Computed values

| formula | system | theory | remark | adsorption energy before reaction (negative if bound) [eV] | E(product) − E(separated reactants) [eV] |
|---|---|---|---|---|---|
| adsorbate-free Ge(001)-(2×1) | reaction GeH4(g) → GeH3* + H* (dissociative adsorption) at the two atoms of one dimer (bare Ge and bare Ge), 2.56 nm² surface cell | HSE06-D3(BJ)//r2SCAN+rVV10 | not checked against measurements | -0.50 | -1.69 |